DFT results

Compound  Symmetry  Case  Functional  Remark  Result
β-Si3N4(0001) with 6.0 NH2 and 6.0 NH per nm²  -  reaction N-SiH2(NMe2)* + NH3 → N-SiH2(NH2)* + HNMe2 (co-reactant's ligand exchange; following N-H* + SiH2(NMe2)2 → N-SiH2(NMe2)* + HNMe2; the grafted Si is bonded to one NH of the surface), 1.50 nm² cell  r2SCAN+rVV10  charges from the smooth valence density  effective Bader charge at the TS geometry of the Si atom taking part in the reaction 2.86 e; effective Bader charge at the TS geometry of the H atom taking part in the reaction 0.51 e
O solute atom at the [001] symmetric tilt Σ5 (210) grain boundary in face-centred cubic Au  -  one impurity atom per 0.76 nm²  DFT-PBEsol  the same calculation in r2SCAN missed its lab check  ΔE_seg for the lowest-energy segregation site, bulk Au interstitial reference (negative = attractive) -0.71 eV
Ni₂Si (nickel silicide)  No. 62  Wᵢ migration, lattice constants ordered as b < a < c  DFT-r2SCAN  not checked against measurements; the whole cell distorts, so it may depend on the cell's size  migration energy along [010] 1.95 eV; E_m (3D) 2.39 eV; transition-state solution energy of W, highest saddle, vs. elemental bulk W 6.36 eV
low-density a-InGaZnO₄ (ρ = 5.53 g/cm³)  -  O atom (neighbours Ga at 1.84 Å (which has 4 O), Zn at 2.04 Å (5 O), In at 2.15 Å (5 O), In at 2.50 Å (5 O); 2.38 Å from the defect) at an O vacancy with one H 4.3 Å away (charge +1; as H on metal; the missing O was bonded to 3 Ga and 1 Zn; the metals nearest to the vacant site are Ga at 2.1 Å, Zn at 2.2 Å, Ga at 2.4 Å, Ga at 2.5 Å and Ga at 3.1 Å)  LAK on r2SCAN geometries  such values missed their lab check; a learned potential made the glass; the structure isn't a minimum in HSE06  C_Q(¹⁷O) 3.36 MHz; η_Q 0.68
amorphous In-Ga-O with In:Ga = 1:2  -  Ga atom (bonded to 4 O; 3.84 Å from the defect) at an O vacancy (charge 0; the missing O was bonded to 3 Ga; nearest metals Ga at 1.5 Å, In at 2.2 Å, Ga at 2.8 Å, Ga at 2.9 Å and Ga at 3.4 Å)  HSE06 on r2SCAN geometries  such values missed their lab check; a learned potential made the glass  ⁷¹Ga quadrupole coupling constant (C_Q) 17.4 MHz
Ta(NtBu)(NEt2)3 adsorbed on fluorinated rutile SnO2(110), with 4.7 terminal F and 4.7 bridging F per nm²  -  adsorbed as the whole molecule, 0.58 per square nanometre  r2SCAN+rVV10  the gap nearly closes, so it's sensitive to the cell and method  min. d(Ta–F), adsorbate Ta to surface F 2.27 angstrom; maximum change in Ta–N bond length upon adsorption 0.147 angstrom; maximum change in C–N bond length upon adsorption -0.015 angstrom; maximum change in C–H bond length upon adsorption -0.010 angstrom
4H-SiC(0001), with one OH on each top Si atom  -  C atom (in CHF2; bonded to H and 2 F, and to O of the surface) of reacted CF2 (turned into CHF2 (with H from the slab, on O)), coverage 1.02 per nm²  r2SCAN+rVV10  an idealized termination; other products may be lower  internuclear distance of the carbon-hydrogen bond 1.09 angstrom; length of the shortest carbon–fluorine bond 1.36 angstrom; d_max(C–F) 1.38 angstrom; bond length between adsorbate C and surface O 1.34 angstrom; height relative to the topmost heavy atom of the surface before adsorption 1.2 angstrom
(2×1) Si(100) with one hydrogen atom chemisorbed on each atom of the surface dimers  -  etch step (*Si)2(*SiH)SiH + CF3(g) → (*Si)2(*SiH)Si• + CHF3(g) (CF3• taking H), periodic slab with a lateral area of 1.18 nm²  rev-vdW-DF2//r2SCAN+rVV10  r2SCAN+rVV10 missed its lab check on barriers; semilocal DFT tends to lower or remove radicals' barriers  forward barrier from the adsorbed state -0.03 eV; ΔE_TS vs. isolated reactants -0.18 eV; reverse barrier height measured from the adsorbed product state 1.20 eV; effective activation energy E_a,eff (largest rise from any state to any subsequent state, desorption included) 0.18 eV
alpha-Al₂O₃  -  Si_Al-Hf_Al complex, charge +1, spin 1/2, about C3 symmetry, nucleus: Al with 6 O at 1.80 to 2.10 Å, 2.94 Å from the atom with the most spin, mean of 3 alike  DD-PBE0 on HSE06 geometries  this charge is never the stable one  aluminum-27 nuclear quadrupole coupling eQV_zz/h -5.24 MHz; Voronoi atomic spin population ρ -0.001 electrons
chlorine-doped CdTe (F-43m) with a dopant concentration of 4.5×10²⁰ atoms/cm³ (3.12% of the tellurium replaced)  -  regular array of uncharged dopant atoms, r2SCAN+rVV10-optimized cell of the undoped host, spin-orbit effects omitted  DFT-r2SCAN  the same calculation in HSE06 missed its lab check; the sampled k-points may miss some valleys  electron optical mass 0.386 m_0; bare plasma energy 1.27 eV
ferroelectric Pca2_1 ZrO₂(001) film sandwiched between W(110) electrodes under short-circuit conditions  -  8 cation planes thick, bcc W strained to fit the film, abrupt single-domain model, polarization counted from cubic fluorite, with 1/2 O removed and 1/2 N added for each outermost cation at its top interface, at the top electrode  RPBE on r2SCAN+rVV10 geometries  the same calculation in r2SCAN+rVV10 missed its lab check; includes any change in the interface's bonding  Φ_n(P away from electrode) − Φ_n(P toward electrode) 0.09 eV
amorphous Ga2O3  -  O atom (bonded to 3 Ga; 3.17 Å from the defect) at an O vacancy holding one H (charge -1; as H on metal; the missing O was bonded to 3 Ga; nearest metals Ga at 1.5 Å, Ga at 1.8 Å, Ga at 2.2 Å, Ga at 3.3 Å and Ga at 3.4 Å)  DFT-r2SCAN  such values missed their lab check; a learned potential made the glass; metals trap two of the electrons  C_Q(¹⁷O) 5.76 MHz; η_Q 0.15
Ta-Al compound TaAl₃  No. 139  D0₂₂, uniaxial deformation normal to (110) with the transverse lattice clamped  RPBE  not checked against measurements  σ_ideal (uniaxial strain, first true-stress peak) 23.2 GPa; critical engineering strain ε_c at peak tensile stress 21 %
hydroxylated hexagonal La₂O₃(0001) (10.0 OH/nm²)  -  Zr atom (in Cl3Zr; bonded to 3 Cl, and to 3 O of the surface) of the adsorbed product of the step O-H* + ZrCl4 → O-ZrCl3* + HCl, areal coverage of 0.83 per square nanometer  r2SCAN ΔSCF on r2SCAN+rVV10 geometries  its lab check passed, but had no case like this; one of several forms of this termination; the surface is metastable, as it has a lower form; its calibration, in a metal, may not carry over; the product may have lower forms; a little less sure, as it converged slowly; less sure for a transition metal in a compound  BE(Zr 3d5/2) relative to E_vac of the surface prior to adsorption (single-line experimental calibration) 185.50 eV
the aqueous cleavage of the Si-N bond of Si(OH)3-N(CH3)SiH3 (a cluster model of SiCN) by H3PO4  -  3 further explicit waters, etchant at 1 mol/L, associative path  ωB97M-V/SMD//B3LYP-D4  this method missed its lab check  electronic energy of the reactant complex relative to the isolated reactants -62.3 kJ/mol; electronic energy of TS1 (Si–O bond formation) relative to the isolated reactants -48.6 kJ/mol; electronic energy change on forming the intermediate adduct from the isolated reactants -81.1 kJ/mol; electronic energy of the exit-channel complex relative to the separated-reactant asymptote -130.9 kJ/mol
CaSi  Cmcm  interstitial C next to a vacancy of Ca, in a hole beside the vacant site  LAK + defect scattering theory  not checked against measurements  direction-averaged residual resistivity per atomic percent in the dilute limit 94.5 μΩ cm per at.%
Cu/Al(111) (single adatom, 3% biaxial tensile strain)  -  -  transition-state theory on RPBE with r2SCAN+rVV10's prefactor  not checked against measurements; only a scale, as the barrier is under 3 kT  rate constant k_hop(25 °C) per path, easiest direction 7.5e+11 s⁻¹; rate constant k_hop(100 °C) per path, easiest direction 9.7e+11 s⁻¹; rate constant k_hop(250 °C) per path, easiest direction 1.3e+12 s⁻¹; rate constant k_hop(400 °C) per path, easiest direction 1.5e+12 s⁻¹
Sr₅Zr₄O₁₃ member of the Ruddlesden-Popper homologous series  -  Cmc2_1 (No. 36), relaxed to zero stress, a ≤ b along the ideal RP parent axes  DFT-PBEsol  not checked against measurements  average bond angle at anions shared by neighboring octahedra 155.7 °; maximum lattice angle deviation from 90° 0.3 °
Mo-site-doped 2H-MoTe₂ (P63/mmc) with an atomic ratio V/(Mo + V) of 3.12% (4.1×10²⁰ cm⁻³)  -  layered bulk, periodic dopants (q = 0), undoped r2SCAN+rVV10 cell, w/o SOC  LAK on r2SCAN+rVV10 geometries  not checked against measurements  E_K − E_c in the undoped host 0.171 eV; doping-induced change in the K conduction-valley energy relative to the CBM -0.005 eV; depth of the valence valley at K below the valence band edge in the undoped host 0.025 eV; Δ depth of the K valence valley below the valence band edge, doped vs. undoped -0.015 eV
m-ZrO₂  -  Ti_Zr, N↑ − N↓ equivalent to 1 μB at q = -1 and 2 μB at q = -2  DFT-r2SCAN  one charge would lose its carrier to a band; such energies were too low in their lab check  E_opt (vertical), electron photoionization to the conduction band from charge -2 0.49 eV
lanthanum-doped cubic SrTiO₃ (space group Pm-3m), 6.25% Sr-site substitution, 1.0×10²¹ cm⁻³  -  periodically repeated neutral dopants, lattice constants fixed at the undoped r2SCAN values, no SOC  LAK on r2SCAN geometries  not checked against measurements; forms that distort the whole host were lower  mean energy of the La f level in the conduction band (above the valence band edge) 5.18 eV; bottom of the La f level in the conduction band (above the valence band edge) 4.95 eV; top of the La f level in the conduction band (above the valence band edge) 5.29 eV; filling of the La f level in the conduction band 0.0 %; share on La of the La f level in the conduction band 79 %
the reaction ScI3* + H* → ScI2* + HI* on Al/Sc-terminated Al3Sc(111) precovered with 10.3 H per nm²  -  1.16 nm² cell  harmonic transition-state theory on optB88-vdW//rev-vdW-DF2  the same calculation in rev-vdW-DF2 missed its lab check on clean surfaces' barriers; the path's real top is probably higher; only an estimate, as no saddle converged; may be too fast, as any rise to the separated fragments isn't counted  log10 of the forward rate constant in s⁻¹ at 200 °C, per site at unit coverages -11.8; log10 of the forward rate constant in s⁻¹ at 300 °C, per site at unit coverages -7.2; log10 of the forward rate constant in s⁻¹ at 400 °C, per site at unit coverages -3.9
(100)-oriented molybdenum with 5.1 × 10¹⁴ fluorine atoms/cm² added to its bare surface  -  recoil ejection of F from the surface, individual trajectory of fluorine recoiling perpendicularly outward from the very top of the slab, initial kinetic energy 6.045 eV, 2 F–Mo bonds to the surface, 0 K, 0.79 nm² cell  r2SCAN molecular dynamics  the fragment may still share charge with the slab where its flight was stopped  peak magnitude of the restoring force acting on the F recoil 2.75 eV/Å; height gained by the fluorine atom at the force maximum 0.63 angstrom; outgoing angle θ_out measured from the normal as the F gets clear of the surface 0 °; E_∥ of F as it clears the surface 0.00 eV; slab KE as F clears the surface 0.09 eV; largest slab-atom displacement at the moment the ejected F comes clear 0.07 angstrom
amorphous In-Zn-O with In:Zn = 1:3  -  Zn atom (bonded to 4 O at 1.94 to 2.02 Å), pristine, quenched model 6  r2SCAN with semicore states  such values missed their lab check; a learned potential made the glass  ⁶⁷Zn quadrupolar coupling constant C_Q -14.1 MHz